HSE gives a neutral mercury vacancy defect in cubic Hg3S2F2 in I213 (supercell of 28 atoms) (remark: doubtful: the cell, or its vacuum, may be too small for this result) a mean outward shift of the defect site's first shell of neighbours of 0.524 Å and a largest shift of a host atom of 0.828 Å. r²SCAN gives neutral antisite hafnium on the nickel sublattice in orthorhombic Hf3TaNi2 in Fmm2 (supercell of 36 atoms) a mean outward shift of the defect site's first shell of neighbours of 0.137 Å and a largest shift of a host atom of 0.228 Å. r²SCAN predicts that neutral antisite ruthenium on the hafnium sublattice (site 2 of 3) in orthorhombic Hf5TaRu6 in Immm (supercell of 24 atoms) has a mean outward shift of the defect site's first shell of neighbours of 0.068 Å and a largest shift of a host atom of 0.184 Å. r²SCAN gives a neutral phosphorus vacancy defect (site 5 of 7) in triclinic Ga6Al2P7Sb in P1 (supercell of 32 atoms) a mean outward shift of the defect site's first shell of neighbours of -0.097 Å and a largest shift of a host atom of 0.521 Å.